Computed values

Q: What does HSE06 give for the (001) face of C4N4PtRb2 (space group Imma) (2 N termination above half a layer of Rb and 2 C, from the bulk band edges)?
A: The electron affinity is 3.49 eV.

Q: What does r2SCAN+rVV10 give for AsBa6P2 (space group C2/m)?
A: The layer thickness between outermost nuclei is 3.49 Å, the layer spacing in the crystal is 7.75 Å and the shortest contact between layers is 4.99 Å.

Q: What does r2SCAN with HSE06 band edges give for a vanadium-on-Ga substitution in wurtzite AsGa?
A: The unpaired electrons (charge 0) is 2 and the unpaired electrons (charge -1) is 3.

Q: What does r2SCAN with HSE06 band edges give for a La-on-Zn substitution (La_Zn) in zinc-blende SeZn (space group F-43m) (optimal growth conditions for forming the defect)?
A: The formation energy with Fermi level at valence band top (charge +1) is 0.47 eV and the formation energy with Fermi level at valence band top (charge 0) is 2.87 eV.

Q: What does r2SCAN on a learned potential's paths give for Mn diffusion via vacancies in tetragonal BMn2 (space group I4/mcm) (path: the easiest that leads in all three directions)?
A: The migration barrier in all three directions is 2.19 eV.

Task: estimate the r²SCAN result for AlN3Y4 (space group P63/mmc).
Answer: formation energy -1.51 eV per atom

Q: What does HSE06 give for a Cl–H defect pair (Cl_O–H_i) in monoclinic O2Zr?
A: The net spin moment (charge +4) is 0 μB, the net spin moment (charge +2) is 0 μB, the net spin moment (charge 0) is 0 μB and the net spin moment (charge -1) is 1 μB.

Q: What does r2SCAN+rVV10 give for a neutral Na vacancy (V_Na) in Na2Se2 (space group P63/mmc) (Wyckoff 2c, x = 1/3, y = 2/3, z = 0.25, Na-rich growth)?
A: The formation energy is 2.70 eV.

Q: What does r²SCAN give for the (021) surface of PtGeSe (space group Pca21) (ending in Se over Pt, half a plane of Ge, Se, Pt, 2 Ge and Se, from the bulk band edges)?
A: The electron affinity is 4.76 eV.

Task: estimate the r2SCAN with HSE06 band edges result for interstitial H in Cu2ZnGeSe2S2 (space group Pmn21) (in the growth that favours it most).
Answer: formation energy with Fermi level at valence band top (charge +1) 1.09 eV and formation energy with Fermi level at valence band top (charge -1) 2.90 eV

Task: estimate the r2SCAN with HSE06 band edges result for a Li-on-Zn substitution (Li_Zn) in kesterite Ag2GeS4Zn (optimal growth conditions for forming the defect).
Answer: formation energy with Fermi level in mid gap -0.05 eV

Q: What does r2SCAN with HSE06 band edges give for Ba vacancy in BaSr3O4 (space group Cmmm) (in the growth that favours it most) (remark: further charges may be stable)?
A: The formation energy with Fermi level at valence band top (charge -1) is 3.45 eV and the formation energy with Fermi level at valence band top (charge -2) is 4.56 eV.

Q: What does r²SCAN give for the (10-10) face of OZr6 (space group P-31m) (2 Zr termination above Zr2O)?
A: The outer atoms move out from slab middle (Zr) is -0.13 Å.

Task: estimate the r2SCAN with HSE06 band edges result for an Al-on-Si substitution (Al_Si) in Ag2O3Si (space group P212121) (remark: further charges may be stable).
Answer: unpaired electrons (charge 0) 1 and unpaired electrons (charge -1) 0.00

Task: estimate the r2SCAN+rVV10 result for the (101) surface of CdZn2Te3 (space group Cc) (ending in Te over CdZn2Te, from the bulk band edges).
Answer: ionization potential 5.40 eV

Q: What does HSE06 give for a Pb-on-Bi substitution (Pb_Bi) in alpha-Bi2O3 (on the 4e position, fractional coordinates 0.02, 0.18, 0.36)?
A: The transition level above valence band (+1/-1) is 0.92 eV and the transition level below conduction band (+1/-1) is 2.45 eV.